Simulation summary

PBE+D3(BJ) run on monoclinic Mg2GeSiN4 (space group P2_1), neutral Ge vacancy, 32-atom cell, chemical potentials of the pure elements (remark: doubtful: it includes the strain energy of another functional's geometry) finished: formation energy E_f = 9.12 eV
DFT-LDA run on MgPb (space group Pmma), (100) surface, 16.0 Å film (remark: doubtful: it includes the strain energy of another functional's geometry) finished: surface energy γ = 0.52 J/m2
PBE+D3(BJ) run on trigonal ZnMgSe2 (space group P3m1), neutral Se-on-Zn antisite, (0001) biaxial strain ε = -0.8%, 36-atom cell, relative to the pure elements (remark: doubtful: it includes the strain energy of another functional's geometry) finished: formation energy E_f = 3.08 eV
PET-MAD-S 1.6 (machine-learned potential) run on TiMoS2Se2 (space group P3m1), neutral S vacancy (next to 3 Ti), 24-atom cell, from the pure elements (remark: doubtful: it includes the strain energy of another functional's geometry) finished: formation energy E_f = 2.00 eV
GFN1-xTB (tight binding) run on orthorhombic SnSi4Ge5 (space group Imm2) finished: calculated electronic band gap = 0.28 eV
HSE06@PBE run on InGaAlP3 (space group P3m1), (11-20) surface, 7.9 Å film finished: calculated electronic band gap = 2.02 eV
DFT (PBEsol) run on trigonal In3P2As (space group P3m1), (11-20) surface plane, 8.4 Å thick film finished: surface energy γ = 0.61 J/m2
r2SCAN meta-GGA run on Y2Sc2Si3 (space group P-6m2), (11-20) surface, 7.1 Å film finished: calculated electronic band gap = 0.00 eV
DFT-LDA run on monoclinic GaIn2YN4 (space group Cm), neutral Ga-on-Y antisite, 32-atom cell, chemical potentials of the pure elements (remark: doubtful: it includes the strain energy of another functional's geometry) finished: formation energy E_f = 2.39 eV
DFT (PBE) run on HfNi2GaAs (space group I4mm), (100) surface, 7.6 Å film finished: ⟨d_NN⟩ = 2.380 Å, geometric slab thickness excluding atomic radii = 6.353 Å, minimum interatomic distance = 2.284 Å
MACE-MPA-0+D3(BJ) (machine-learned potential) run on orthorhombic CuCsO (space group Cmcm), (100) surface plane, 11.8 Å thick film finished: surface energy γ = 0.35 J/m2
r2SCAN meta-GGA run on Fe3Co2Pt (space group P4/mmm), (110) surface, 7.8 Å film (remark: doubtful: it includes the strain energy of another functional's geometry) finished: surface energy γ = 2.45 J/m2
SevenNet-l3i5 (machine-learned potential) run on tetragonal AlLaO3 (space group I4/mcm), (100) surface plane, 5.4 Å thick film finished: surface energy γ = 1.05 J/m2
DFT (PBEsol) run on rocksalt ScS (space group Fm-3m), (110) surface plane, 7.3 Å thick film finished: surface energy γ = 1.13 J/m2
DFT (PBEsol) run on FeNi, (001)-oriented slab, approx. thickness: 8 Å, orientation: {311} (parent cubic basis), substitution: Ru for outermost Fe finished: ⟨d_NN⟩ = 2.402 Å, thickness d from the bottommost to the topmost atom = 7.421 Å, distance from a substituted site to the nearest host atom in the film = 2.406 Å
RPBE+D3 run on trigonal GaInNAs (space group P3m1), (11-20) surface plane, 7.4 Å thick film finished: calculated electronic band gap = 0.34 eV
HSE06 hybrid DFT run on hexagonal AlBNP (space group P-6m2) finished: calculated largest energy gap near the Fermi level = 0.456 eV, calculated ε(lowest unoccupied) − ε(highest occupied) = 0.456 eV
SCAN run on HfTa2Mo2WC6 (space group Pm) (remark: doubtful: it includes the strain energy of another functional's geometry) finished: E_form = -0.29 eV atom⁻¹
DFT (PBE) run on tetragonal Zr2Ag (space group I4/mmm), (001) surface plane, 12.1 Å thick film finished: work function Φ = 3.73 eV
MACE-MPA-0 (machine-learned potential) run on Co4NiSi10 (space group C2/m), neutral Si interstitial, 45-atom cell, from the pure elements finished: formation energy E_f = 3.17 eV
DFT (PBEsol) run on trigonal WMoN2 (space group P3m1), In dopant on a W site (site 1 of 2), on 1 of 8 sublattice sites finished: D(E) averaged from about 0.4 eV below to about 0.4 eV above E_F = 0.359 states/eV per atom
DFT (PBE) run on orthorhombic Ti6ZrHfSi8 (space group Cmmm) (remark: doubtful: the cell and its end members may not have kept one structure) finished: formation energy referenced to the Pmmm phases of HfTi3Si4 and ZrTi3Si4 = 0.010 meV per atom
DFT (PBEsol) run on cubic CrSi (space group P2_13) finished: E_form = -0.37 eV atom⁻¹; vs experiment: formation enthalpy = -15 kcal/mol, or -0.325 eV/atom (298 K)
MACE-MPA-0 (machine-learned potential) run on monoclinic Ga3As2PO12 (space group C2) finished: volume = 14.6 Å³ per atom
DFT-LDA run on cubic Si5Ge3 (space group P-43m), Ga dopant on a Si site (next to 3 Ge and 1 Si), on 1 of 20 sublattice sites (remark: doubtful) finished: energy of substitution = 0.24 eV
r2SCAN meta-GGA run on orthorhombic W2ZrN3 (space group Cmc2_1) finished: volume = 10.8 Å³ per atom
PBE+D3(BJ) run on monoclinic V2W2S5Te3 (space group Cm) finished: E_form = -0.66 eV atom⁻¹
PBE+D3(BJ) run on monoclinic Bi2Sb2Se3Te3 (space group Cm), neutral Te-on-Bi antisite (next to 3 Se and 3 Te), supercell size: 30 atoms finished: average outward movement of the atoms coordinating the defect site = -0.020 Å, displacement d_max of the most displaced host atom = 0.159 Å
r²SCAN+rVV10 run on monoclinic MoTaSe4 (space group Cm), neutral Se vacancy (site 1 of 4), 36-atom cell, chemical potentials of the pure elements finished: formation energy E_f = 2.98 eV
SCAN run on Li3NbS4 (space group P-43m), Cl substituting for S, 1 in 16 finished: total magnetic moment per cell = 1 μB, maximum atom-resolved spin moment = 0.648 μB
DFT (PBE) run on Ga2NP (space group P3m1), S substituting for P, under -4.5% of biaxial strain in the (0001) plane, 25% S finished: D(E) averaged from about 0.4 eV below to about 0.4 eV above E_F = 0.144 states/eV per atom
PET-OMAD-S (machine-learned potential) run on monoclinic Zn2Cd3S2Se3 (space group Cm), (010) surface plane, 4.2 Å thick film finished: surface energy γ = 0.32 J/m2